Calculated properties

Calculations on Fr₂CuAgTiS₄ [C222] (+1% uniaxial strain along [010]) with DFT-r2SCAN yield a longest distance from S to its first shell of neighbours of 2.586 Å.